DFT results

Task: estimate the r2SCAN+rVV10 result for wurtzite AlN with Ca on 16.7% of the cation sites and Hf on 16.7% of the cation sites ((0001) film at 0% biaxial strain, one quasi-random Al32Ca8Hf8N48 cell).
Answer: mean Born effective charge of Al (perpendicular to c) 2.63 e, mean Born effective charge of Al (along c) 2.74 e, mean Born effective charge of Ca (perpendicular to c) 2.18 e, mean Born effective charge of Ca (along c) 2.24 e, mean Born effective charge of Hf (perpendicular to c) 3.49 e and mean Born effective charge of Hf (along c) 3.81 e

Q: What does r2SCAN+rVV10 give for boron-doped wurtzite Al0.67Sc0.33N (8.33% of cation sites) ((0001) film, ε_xx = ε_yy = -1%, single SQS cell (Al28Sc16B4N48))?
A: The mean Born effective charge of Al (perpendicular to c) is 2.64 e, the mean Born effective charge of Al (along c) is 2.75 e, the mean Born effective charge of Sc (perpendicular to c) is 3.12 e, the mean Born effective charge of Sc (along c) is 3.33 e, the mean Born effective charge of B (perpendicular to c) is 2.39 e and the mean Born effective charge of B (along c) is 2.44 e.